monoclinic MoVTaO8 [Cm, monoclinic] (biaxially strained by -2.25% in the (010) plane) was studied in MACE-MPA-0 (machine-learned potential), where its mean atomic volume equals 13.5 Å3/atom. trigonal ZnMg2O3 [P-3m1, trigonal] (+1% biaxial strain in (11-20), no Poisson relaxation) was studied in SCAN, where its conduction-band effective mass equals 0.32 m_e.